DFT results

Task: estimate the DFT-HSE06 result for Ta substituting for Mo in ZrMo2O8 in C2/c (1 in 8).
Answer: ΔE_sub -0.69 eV

Task: estimate the BEEF-vdW result for Fe₁₃Co₃ in P4/mmm.
Answer: near-Fermi-level density of states (DOS, window half-width ≈ 0.4 eV) 0.673 states/eV per atom, degree of spin polarisation around E_F -8.81 % and highest spin magnetic moment among all atomic sites 2.581 μ_B

Q: What does DFT (LDA) give for a two-dimensional (2D) nanosheet of NbWS₄ in Cm (2 ML)?
A: The near-Fermi-level density of states (DOS, window half-width ≈ 0.2 eV) is 0.456 states/eV per atom.

Q: What does DFT-PBEsol give for Ta5Nb3C4 in Cm?
A: The near-Fermi-level density of states (DOS, window half-width ≈ 0.4 eV) is 0.366 states/eV per atom.

Task: estimate the DFT-HSE06 result for a Tl atom occupying an In lattice site in La₂Ir₄InGa₃ in P4̄m2 (1 out of 4).
Answer: near-Fermi-level density of states (DOS, window half-width ≈ 0.4 eV) 0.357 states/eV per atom

Q: What does PET-OMat-S (machine-learned potential) give for a neutral Mn monovacancy (site 2 of 2) in YMn₂Si in R3m (32-atom cell, μ_i = μ_i(pure element))?
A: The formation enthalpy is 1.86 eV.

Q: What does DFT-PBEsol give for a thin (110)-oriented layer of MgCu₅ (~10 Å slab cut parallel to the {311} planes of the cubic parent structure)?
A: The near-Fermi-level density of states (DOS, window half-width ≈ 0.2 eV) is 0.348 states/eV per atom.

Task: estimate the DFT-PBEsol result for a neutral H interstitial in Pa3P4 in I-43d (28-atom cell, Pa-rich).
Answer: formation enthalpy 0.20 eV